optPBE-vdW run on HfFe5 (F-43m, no. 216) finished: density of states within about 0.2 eV of the Fermi level = 0.823 states/eV per atom, spin polarisation near the Fermi level = -22.69 %, largest spin moment on one atom = 2.805 μB
PET-OMat-S (machine-learned potential) run on Mg2Zn5S5Te2 (R3m, no. 160) finished: bulk modulus = 54 GPa
HISS run on BaMg2SeS2 (Immm), -1.5% uniaxial strain along [001] finished: computed band gap = 3.08 eV
r2SCAN run on LiRh2Ga (Fm-3m, no. 225) finished: volume = 12.8 Å³/atom
PBEsol run on Ba4SrTe5 (R-3m, no. 166) finished: elastic constant C13 = 25.03 GPa, elastic constant C33 = 48.49 GPa, elastic constant C44 = 27.30 GPa, Poisson's ratio (Hill average) = 0.263, longitudinal speed of sound in a polycrystal = 3.316 km/s, transverse speed of sound in a polycrystal = 1.880 km/s
GAM run on Hg3ZnTe4 (Pm, no. 6) finished: lowest optical phonon at the zone centre (negative if imaginary) = 16.99 cm⁻¹
r2SCAN run on TiIrPtNi (Pmmm) finished: density of states within about 0.2 eV of the Fermi level = 0.750 states/eV per atom, mean Fermi velocity = 2.886 10⁵ m/s
HSEsol run on LaAuZnGa2 (I-4m2, no. 119) finished: density of states within about 0.2 eV of the Fermi level = 0.302 states/eV per atom